First-principles data

* tantalum niobium oxide TaNbO5 (P1), ordered, space group P1, 33% unlike pairs: PBEsol (remark: doubtful: the cell may not be fully relaxed) E_f -2.82 eV atom⁻¹
* indium telluride InTe (I4/mcm): r2SCAN (remark: without LO-TO splitting) highest-frequency Γ mode without LO–TO splitting 187 cm⁻¹
* barium iron fluoride BaFeF5 (P2_12_12_1): PBE+U E_f -3.37 eV atom⁻¹
* strontium bismuth tantalum oxide Sr2BiTaO6 (Pmm2): r2SCAN+rVV10 ρ 6.636 g cm⁻³, avg. NN distance rNN 2.095 Å, a 3.972 Å, cell length b 7.722 Å, lattice parameter c 5.394 Å, mean bond length between the Sr site and its 6 nearest neighbours 2.686 Å